DFT results

cadmium tin nitride (P3m1, #156), at 3 GPa by PET-MAD-S 1.6 (machine-learned potential) → average volume per atom 15.4 A^3/atom
ordered HfTa0.5Nb0.5C2 (C2/m, #12), +1.5% biaxial strain in the (001) plane by r2SCAN → d_max from Ta to its first coordination shell 2.271 Å, ε⊥ (normal to the (001) plane) -0.708 %